DFT results

When one Kr atom in hydrogenated amorphous silicon carbonitride (SiCN:H) with 39% H (modelled as Si36N22C28H54) (at one cell's bottleneck, centred 2 Å from the nearest atom of the undisturbed glass, closest contact Kr to H 2.26 Å, at the transition state) is calculated with r²SCAN+rVV10 (remark: the glass is a bond-switching model), the harmonic wavenumber of the guest with the glass held still (highest mode) is 150 cm-1 and the harmonic wavenumber of the guest with the glass held still (2nd highest mode) is 100 cm-1.

We ran r²SCAN+rVV10 on one CH4 molecule in densified a-SiO2 (at one cell's lowest site, centred 2.68 Å from the nearest atom of the undisturbed glass, closest contact H to O 2.35 Å, at rest) (remark: the glass is a bond-switching model) and found that its harmonic wavenumber of the guest with the glass held still (7th highest mode) is 1350 cm-1, its harmonic wavenumber of the guest with the glass held still (8th highest mode) is 1320 cm-1, its harmonic wavenumber of the guest with the glass held still (9th highest mode) is 1320 cm-1, its harmonic wavenumber of the guest with the glass held still (10th highest mode) is 420 cm-1, its harmonic wavenumber of the guest with the glass held still (11th highest mode) is 340 cm-1 and its harmonic wavenumber of the guest with the glass held still (12th highest mode) is 250 cm-1.

We ran r²SCAN+rVV10 on one H2 molecule in Al2SiO5 (amorphous) (at one cell's lowest site, centred 2.68 Å from the nearest atom of the undisturbed glass, closest contact H to O 2.50 Å, at rest) (remark: a learned potential made the glass) and found that its harmonic wavenumber of the guest with the glass held still (highest mode) is 4300 cm-1, its harmonic wavenumber of the guest with the glass held still (2nd highest mode) is 500 cm-1, its harmonic wavenumber of the guest with the glass held still (3rd highest mode) is 440 cm-1, its harmonic wavenumber of the guest with the glass held still (4th highest mode) is 330 cm-1, its harmonic wavenumber of the guest with the glass held still (5th highest mode) is 240 cm-1 and its harmonic wavenumber of the guest with the glass held still (6th highest mode) is 170 cm-1.

We ran r²SCAN+rVV10 on one HF molecule in hydrogenated amorphous carbon with 36 atomic percent hydrogen (simulated as C96H54) (at one cell's lowest site, centred 2.38 Å from the nearest atom of the undisturbed glass, closest contact H to C 2.12 Å, at rest) (remark: the glass is a bond-switching model) and found that its harmonic wavenumber of the guest with the glass held still (highest mode) is 3400 cm-1, its harmonic wavenumber of the guest with the glass held still (2nd highest mode) is 700 cm-1, its harmonic wavenumber of the guest with the glass held still (3rd highest mode) is 500 cm-1, its harmonic wavenumber of the guest with the glass held still (4th highest mode) is 150 cm-1, its harmonic wavenumber of the guest with the glass held still (5th highest mode) is 130 cm-1 and its harmonic wavenumber of the guest with the glass held still (6th highest mode) is 70 cm-1.

When one Cl2 molecule in porous organosilicate glass (SiCOH) with a CH3:Si ratio of 2:3 (Si27C18O45H54 model) (at one cell's bottleneck, centred 2.77 Å from the nearest atom of the undisturbed glass, closest contact Cl to H 2.62 Å, at the transition state) is calculated with r²SCAN+rVV10 (remark: the glass is a bond-switching model; for the intact gas, which may also react with the glass; a lower path may be missing; the top is approximate, as no saddle converged), the harmonic wavenumber of the guest with the glass held still (highest mode) is 540 cm-1, the harmonic wavenumber of the guest with the glass held still (2nd highest mode) is 70 cm-1, the harmonic wavenumber of the guest with the glass held still (3rd highest mode) is 50 cm-1, the harmonic wavenumber of the guest with the glass held still (4th highest mode) is 50 cm-1 and the harmonic wavenumber of the guest with the glass held still (5th highest mode) is 40 cm-1.

When one NO molecule in phosphosilicate glass with one P to eight Si (modelled as Si32P4O74) (at one cell's bottleneck, in a ring of 9 Si, 1 P and 10 O atoms, centred 2.04 Å from the nearest atom of the undisturbed glass, closest contact N to O 2.55 Å, at the transition state) is calculated with r²SCAN+rVV10 (remark: the glass is a bond-switching model; the search can miss sites where the gas takes an electron or reacts), the harmonic wavenumber of the guest with the glass held still (highest mode) is 1940 cm-1, the harmonic wavenumber of the guest with the glass held still (2nd highest mode) is 300 cm-1, the harmonic wavenumber of the guest with the glass held still (3rd highest mode) is 240 cm-1, the harmonic wavenumber of the guest with the glass held still (4th highest mode) is 190 cm-1 and the harmonic wavenumber of the guest with the glass held still (5th highest mode) is 160 cm-1.

We ran r²SCAN+rVV10 on one HCl molecule in amorphous Si4O5N2 (at one cell's bottleneck, in a ring of 8 Si, 4 N and 4 O atoms, centred 1.86 Å from the nearest atom of the undisturbed glass, closest contact H to O 2.03 Å, at the transition state) (remark: a learned potential made the glass; for the intact gas, which may also react with the glass) and found that its harmonic wavenumber of the guest with the glass held still (highest mode) is 2840 cm-1, its harmonic wavenumber of the guest with the glass held still (2nd highest mode) is 840 cm-1, its harmonic wavenumber of the guest with the glass held still (3rd highest mode) is 480 cm-1, its harmonic wavenumber of the guest with the glass held still (4th highest mode) is 300 cm-1 and its harmonic wavenumber of the guest with the glass held still (5th highest mode) is 270 cm-1.

We ran r²SCAN+rVV10 on one NO molecule in bridged organosilica glass (SiCOH) with 25% CH2 and 75% O bridges (simulated as Si32C16O48H32) (at one cell's bottleneck, in a ring of 8 Si, 2 C and 6 O atoms, centred 1.35 Å from the nearest atom of the undisturbed glass, closest contact O to H 2.33 Å, at the transition state) (remark: the glass is a bond-switching model; the search can miss sites where the gas takes an electron or reacts) and found that its harmonic wavenumber of the guest with the glass held still (highest mode) is 1940 cm-1, its harmonic wavenumber of the guest with the glass held still (2nd highest mode) is 280 cm-1, its harmonic wavenumber of the guest with the glass held still (3rd highest mode) is 210 cm-1, its harmonic wavenumber of the guest with the glass held still (4th highest mode) is 160 cm-1 and its harmonic wavenumber of the guest with the glass held still (5th highest mode) is 110 cm-1.

When one triplet O2 molecule in amorphous silicon oxycarbide with 9% C and no H (modelled as Si42C10O64) (at one cell's lowest site, centred 3.04 Å from the nearest atom of the undisturbed glass, closest contact O to O 3.04 Å, at rest) is calculated with r²SCAN+rVV10 (remark: the glass is a bond-switching model; the search can miss sites where the gas takes an electron or reacts), the harmonic wavenumber of the guest with the glass held still (highest mode) is 1640 cm-1, the harmonic wavenumber of the guest with the glass held still (2nd highest mode) is 110 cm-1, the harmonic wavenumber of the guest with the glass held still (3rd highest mode) is 70 cm-1, the harmonic wavenumber of the guest with the glass held still (4th highest mode) is 60 cm-1, the harmonic wavenumber of the guest with the glass held still (5th highest mode) is 50 cm-1 and the harmonic wavenumber of the guest with the glass held still (6th highest mode) is 40 cm-1.

When one CO molecule in a-SiOCN containing 11 at.% H (Si40O40N18C10H14 cell) (at one cell's bottleneck, in a ring of 9 Si, 3 C, 3 N and 3 O atoms, centred 2.23 Å from the nearest atom of the undisturbed glass, closest contact O to H 2.38 Å, at the transition state) is calculated with r²SCAN+rVV10 (remark: the glass is a bond-switching model; for the intact gas, which may also react with the glass; the barrier is only a lower bound for its path), the harmonic wavenumber of the guest with the glass held still (highest mode) is 2170 cm-1, the harmonic wavenumber of the guest with the glass held still (2nd highest mode) is 300 cm-1, the harmonic wavenumber of the guest with the glass held still (3rd highest mode) is 200 cm-1, the harmonic wavenumber of the guest with the glass held still (4th highest mode) is 180 cm-1 and the harmonic wavenumber of the guest with the glass held still (5th highest mode) is 160 cm-1.

We ran r²SCAN+rVV10 on one CO2 molecule in organosilica glass (SiCOH) with Si:CH3 = 3:1 (model composition Si30C10O55H30) (at one cell's lowest site, centred 3.04 Å from the nearest atom of the undisturbed glass, closest contact O to H 2.82 Å, at rest) (remark: the glass is a bond-switching model) and found that its harmonic wavenumber of the guest with the glass held still (highest mode) is 2410 cm-1, its harmonic wavenumber of the guest with the glass held still (2nd highest mode) is 1350 cm-1, its harmonic wavenumber of the guest with the glass held still (3rd highest mode) is 640 cm-1, its harmonic wavenumber of the guest with the glass held still (4th highest mode) is 640 cm-1, its harmonic wavenumber of the guest with the glass held still (5th highest mode) is 80 cm-1 and its harmonic wavenumber of the guest with the glass held still (6th highest mode) is 60 cm-1.

When one CH4 molecule in amorphous SiO2 (OH/Si = 1/6, modeled as Si36O75H6) (at one cell's lowest site, centred 3.14 Å from the nearest atom of the undisturbed glass, closest contact H to O 2.69 Å, at rest) is calculated with r²SCAN+rVV10 (remark: the glass is a bond-switching model), the harmonic wavenumber of the guest with the glass held still (7th highest mode) is 1310 cm-1, the harmonic wavenumber of the guest with the glass held still (8th highest mode) is 1310 cm-1, the harmonic wavenumber of the guest with the glass held still (9th highest mode) is 1310 cm-1, the harmonic wavenumber of the guest with the glass held still (10th highest mode) is 200 cm-1, the harmonic wavenumber of the guest with the glass held still (11th highest mode) is 160 cm-1 and the harmonic wavenumber of the guest with the glass held still (12th highest mode) is 120 cm-1.